Computed values

Ni2AuIn2 (space group P3m1); r²SCAN; B0 124 GPa
hexagonal Ni7Sb (space group P-6m2); SevenNet-0 (machine-learned potential); B0 203 GPa